First-principles data

Q: What does DFT-PBEsol give for tetragonal LiNa2CuO2 (lithium sodium copper oxide) (I4/mmm) (remark: doubtful)?
A: The harmonic average of the effective mass of holes over crystal directions is 2.572 m_0.

Task: estimate the DFT-PBEsol result for monoclinic MgZn2SSe2 (Cm).
Answer: harmonic average of the effective mass of holes over crystal directions 0.358 m_0, G_Hill 23.88 GPa, Young's modulus E in the Hill approximation 63.50 GPa, isotropic Poisson ratio (VRH) 0.330 and polycrystalline longitudinal elastic wave velocity v_l 4.695 km/s

Task: estimate the DFT-PBEsol result for monoclinic RbKLaYO4 (P2/m).
Answer: harmonic average of the effective mass of holes over crystal directions 1.166 m_0, G_Hill 43.97 GPa, Young's modulus E in the Hill approximation 111.2 GPa, highest phonon frequency at q = 0 for the cell used in the calculation 477.0 cm⁻¹, ΔH_mix relative to K2LaYO4 (P2/m) and Rb2LaYO4 (P2/m) 0.140 meV atom⁻¹ and isotropic Poisson ratio (VRH) 0.264

Task: estimate the DFT-r2SCAN result for Ga5BN6 (P3m1).
Answer: harmonic average of the effective mass of holes over crystal directions 0.519 m_0

Q: What does r2SCAN+rVV10 give for monoclinic PtSnSeS2 (C2/m)?
A: The harmonic average of the effective mass of holes over crystal directions is 0.882 m_0.

Q: What does r2SCAN+D3(BJ) give for Ga2AlP2As (I-4m2)?
A: The harmonic average of the effective mass of holes over crystal directions is 0.253 m_0.

Q: What does TM give for tetragonal BaPbNb2N2O4 (I4mm)?
A: The harmonic average of the effective mass of holes over crystal directions is 0.632 m_0.

Task: estimate the DFT-PBEsol result for tetragonal Ca2TeF2 (I4/mmm).
Answer: harmonic average of the effective mass of holes over crystal directions 0.499 m_0, G_Hill 31.05 GPa, Young's modulus E in the Hill approximation 79.31 GPa, C11 125.8 GPa and C12 23.68 GPa

Q: What does SOGGA give for Be2SrAs2 (P-3m1)?
A: The harmonic average of the effective mass of holes over crystal directions is 0.214 m_0, the G_Hill is 37.39 GPa, the Young's modulus E in the Hill approximation is 95.60 GPa, the C11 is 149.2 GPa and the C12 is 28.97 GPa.

Task: estimate the DFT-r2SCAN result for triclinic TlGaCl5F (P1) (remark: doubtful).
Answer: harmonic average of the effective mass of holes over crystal directions 2.234 m_0

Task: estimate the optB88-vdW result for monoclinic BaPbS2 (barium lead sulfide) (Pm).
Answer: harmonic average of the effective mass of holes over crystal directions 0.399 m_0

Q: What does r2SCAN+D3(BJ)-ATM give for Li4Te3S (P1)?
A: The harmonic average of the effective mass of holes over crystal directions is 0.753 m_0.